Calculated properties

non-crystalline SiO2 with 4.1 surface OH groups per square nanometer, MoCl5 adsorbed on a full inhibitor layer of (dimethylamino)trimethylsilane (bound by SiMe3(NMe2) + H* → SiC3H9* + C2H7N; 2.8 per nm²), supercell area of 1.45 nm² | transition-state theory on r²SCAN+rVV10 (remark: not checked against measurements; one patch of a glass that a learned potential made; the slab has a lower form; with estimated vibrations) | base-10 logarithm of the rate constant for desorption of the intact molecule in s⁻¹ at 250 °C: 12.5